Calculated properties

1. RhPd8 [I4/mmm]: MACE-MPA-0 (machine-learned potential) V/N 15.3 Å³ per atom
2. MgAu4CuAl2 [R-3m]: DFT-r2SCAN DOS within ~0.2 eV of EF 0.254 states/eV per atom
3. IrAl2 [P-62m]: DFT-PBEsol formation energy -0.75 eV atom⁻¹
4. Al2HfPd3 [P-3m1, trigonal]: SevenNet-0 (machine-learned potential) V/N 16.0 Å³ per atom